Calculated properties

Q: What does PBEsol give for a 2D sheet of Ti4SeS7 (uniaxial strain of -0.75% parallel to the shortest primitive vector)?
A: The height between the outermost atoms is 3.058 Å.

Task: estimate the PBEsol result for a sheet of NbO2 (-0.8% uniaxial strain along a shortest lattice vector).
Answer: height between the outermost atoms 2.341 Å

Q: What does PBEsol give for a 2D sheet of GaS (-1.5% in-plane uniaxial strain perpendicular to the shortest lattice vector)?
A: The height between the outermost atoms is 4.633 Å, the longest distance from Ga to its first shell of neighbours is 2.434 Å and the transverse strain in the plane is 0.416 %.

Q: What does PBE give for a 2D sheet of GaHO2?
A: The height between the outermost atoms is 0.001 Å, the lattice constant a is 2.872 Å, the lattice constant b is 4.964 Å and the mean distance from the Ga site to its 4 nearest neighbours is 1.895 Å.